Calculated properties

According to r²SCAN+rVV10, pyrochlore Gd<sub>2</sub>Ti<sub>2</sub>O<sub>7</sub>(100) on a cubic SrO(100) substrate has an ideal work of separation of 1.09 J m-2 and a dipole potential step across the interface of 1.79 eV. According to r²SCAN + spin-orbit coupling, MnRh<sub>5</sub> (space group P4/mmm, no. 123) has a magnetocrystalline anisotropy constant of -0.27 MJ/m³ and an anisotropy energy E<sub>ani</sub> of -0.14 meV per magnetic atom.